Q: What does r2SCAN give for Co5Mn (P-3m1)?
A: The formation energy per atom is -0.07 eV/atom.

Q: What does r2SCAN give for NbAlO4 (P2/c)?
A: The formation energy per atom is -3.08 eV/atom.

Q: What does r2SCAN give for Sn3Co2Fe (Pmma)?
A: The formation energy per atom is 0.07 eV/atom.

Q: What does r2SCAN give for ScTa5C5 (C2/m)?
A: The formation energy per atom is -0.74 eV/atom.

Q: What does r2SCAN give for AlGd3O (Pm-3m)?
A: The formation energy per atom is -1.43 eV/atom.

Q: What does r2SCAN give for Pt5Co24 (I-43m)?
A: The formation energy per atom is -0.04 eV/atom.

Q: What does HSE06 give for Zn8TeSe7 (F-43m)?
A: The formation energy per atom is -0.83 eV/atom.

Task: estimate the r2SCAN+rVV10 result for Ti8C3N4 (C2/m).
Answer: formation energy per atom -1.56 eV/atom